Calculated properties

Si (space group #227), Be_i at the core of the undissociated 60° dislocation, Burgers vector 1/2⟨110⟩, line along ⟨110⟩, glide plane (111), core structure: glide set, with a 5/7 ring and its core atoms paired along the line, one defect per 15.4 Å of line | DFT (r2SCAN) | nearest-neighbor distance of Be at the dislocation core, charge state 0: 2.17 Å | net atomic charge of Be at the dislocation core from Löwdin population analysis, charge state 0: 1.35 e | separation between the most favourable binding site and the centre of the dislocation core in charge state 0: 0.6 Å | excess Voronoi volume of its most stable site in the clean dislocation core, for charge state 0: 0.4 %
InP (space group #216), Be_i at the P-terminated core of the 90° Shockley partial, Burgers vector 1/6⟨112⟩, line along ⟨110⟩, glide plane (111), core structure: glide set, with the double-period reconstruction, one defect per 16.7 Å of line | DFT (r2SCAN) | nearest-neighbor distance of Be at the dislocation core, charge state 0: 1.96 Å | net atomic charge of Be at the dislocation core from Löwdin population analysis, charge state 0: 1.36 e | separation between the most favourable binding site and the centre of the dislocation core in charge state 0: 1.7 Å | excess Voronoi volume of its most stable site in the clean dislocation core, for charge state 0: -0.3 %